DFT results

Within GGA-PBEsol, Zn4SnSiO8 [I-4] is found to have a bulk modulus of 116 GPa.
Within Stillinger-Weber (force field), Cd2Hg2ZnTe5 [#8] is found to have a bulk modulus of 44 GPa.
Within PET-OMAD-S (machine-learned potential), Cu3SnTe4 [#121] is found to have a bulk modulus of 55 GPa.
Ti3VNiZn [#44] was studied in GGA-PBEsol, where its bulk modulus equals 147 GPa.